Task: estimate the DFT (r2SCAN) result for an O atom (bonded to 2 In, 1 Ga and 1 Zn; 2.78 Å from the defect) at an O vacancy holding one H (charge +1; as H on metal; the missing O was bonded to 1 In, 1 Ga and 1 Zn; nearest metals Zn at 1.8 Å, In at 2.0 Å, Ga at 2.8 Å, Zn at 3.0 Å and Zn at 3.3 Å) in low-density amorphous InGaZnO4 (5.24 g/cm³) (remark: not checked against measurements; a learned potential made the glass; the structure isn't a minimum in HSE06; without the cell's charged background, about 0.2 eV higher per unit of positive charge; with the core hole its sign may differ).
Answer: initial-state ΔBE(O 1s) vs. the O mean in the defect-free film 0.29 eV and initial-state ΔBE(O 1s) vs. the same atom without the defect 0.19 eV